HoZnIn (P63/mmc, #194) | r²SCAN | mean atomic volume: 22.1 A^3/atom